Computed values

r2SCAN meta-GGA gives monoclinic ZrTa7C8 (zirconium tantalum carbide) (space group P2/m, no. 10) (pressurized to 5 GPa) a density of states within about 0.4 eV of the Fermi energy of 0.296 states/eV per atom.

GGA-PBEsol gives triclinic Ta2NbWS8 (tantalum niobium tungsten sulfide) (space group P-1, no. 2) a density of states within about 0.4 eV of the Fermi energy of 0.530 states/eV per atom.

GGA-PBE predicts that CoAuAg2 (space group Pmm2) (spins ferromagnetic) has a density of states within about 0.4 eV of the Fermi energy of 0.876 states/eV per atom, a spin polarization P close to the Fermi level of -65.02 % and a largest single-site spin moment (m_max) of 1.714 μB.

LAK gives cubic MnS2 (manganese sulfide) (space group Pa-3, no. 205) (-2.25% [111] uniaxial strain) a density of states within about 0.4 eV of the Fermi energy of 0.281 states/eV per atom, a spin polarization P close to the Fermi level of -97.51 % and a largest single-site spin moment (m_max) of 1.186 μB. When unstrained MnS2 (pyrite, Pa-3) is measured, the ordered moment is 5 μB (for Mn).

optB88-vdW predicts that orthorhombic HfSn3S8 (hafnium tin sulfide) (space group Cmmm, no. 65) (pressurized to 1.5 GPa) has a density of states within about 0.4 eV of the Fermi energy of 0.480 states/eV per atom.

GGA-PBE predicts that orthorhombic CsPd2F5 (cesium palladium fluoride) (space group Imma, no. 74) (ε_biax = +2.25% in the (001) plane, all other strains zero) has a density of states within about 0.4 eV of the Fermi energy of 0.546 states/eV per atom, a strain energy E_s of 4.171 meV/atom and a mean biaxial stress (tension positive) of 1.710 GPa.

DFT-LDA gives cubic Mg4VN4 (magnesium vanadium nitride) (space group P-43m, no. 215) (spin-paired calculation) (remark: doubtful) a density of states within about 0.4 eV of the Fermi energy of 0.421 states/eV per atom.

r2SCAN+rVV10 gives Ir2Al9 (space group P21/c) (-3.6% uniaxial strain along [001], other dimensions held) a density of states within about 0.4 eV of the Fermi energy of 0.196 states/eV per atom.

revPBE gives hexagonal Zr6AlSiC4 (space group P-6m2, no. 187) a density of states within about 0.4 eV of the Fermi energy of 0.297 states/eV per atom.

DFT-LDA predicts that CuNiO2 (space group P2/m) (on the lattice of MnNiO2) has a density of states within about 0.4 eV of the Fermi energy of 1.016 states/eV per atom and a largest single-site spin moment (m_max) of 0.000 μB.

GGA-PBEsol gives orthorhombic PdNiSi2 (palladium nickel silicide) (space group Pmm2, no. 25) a density of states within about 0.4 eV of the Fermi energy of 0.285 states/eV per atom.

LDA (VWN) predicts that orthorhombic Pb3HfNb2O9 (lead hafnium niobium oxide) (space group Cmmm, no. 65) has a density of states within about 0.4 eV of the Fermi energy of 0.302 states/eV per atom.

GGA-PBE gives monoclinic VCrSe2 (vanadium chromium selenide) (space group C2/m, no. 12) a density of states within about 0.4 eV of the Fermi energy of 0.628 states/eV per atom and a largest single-site spin moment (m_max) of 3.413 μB.

GGA-PBEsol predicts that orthorhombic intermetallic FeBi (space group Cmcm, no. 63) (remark: not the ground state) has a density of states within about 0.4 eV of the Fermi energy of 1.235 states/eV per atom and a largest single-site spin moment (m_max) of 2.334 μB.

GGA-PBE predicts that monoclinic Pt5Ni3Ge2Si6 (space group Pm, no. 6) (+2.25% [100] uniaxial strain, lateral dimensions fixed) has a density of states within about 0.4 eV of the Fermi energy of 0.315 states/eV per atom, a strain energy E_s of 6.068 meV/atom and a uniaxial stress σ (positive in tension) of 5.653 GPa.

LDA (VWN) predicts that Zr2Pt3Se10 (space group P-3m1) has a density of states within about 0.4 eV of the Fermi energy of 0.214 states/eV per atom.